At the r2SCAN+U level, spinel CdCr2O4 (space group Fd-3m) shows a formation energy from the elements of -2.12 eV/atom.

According to r2SCAN, Sr12Co5FeGa6As6O18 (space group C222, orthorhombic) has a volumetric mass density of 5.87 g/cm³, a cohesive energy of 4.87 eV/atom and a total density of states (TDOS) at EF of 0.117 per eV per atom.

According to r2SCAN, Mn23Be6 (space group R3m) has a formation energy from the elements of 0.00 eV/atom.

At the r2SCAN+rVV10 level, CoAl2Se4 (space group P-421m) shows a total magnetic moment per atom of 0.00 Bohr magnetons per atom.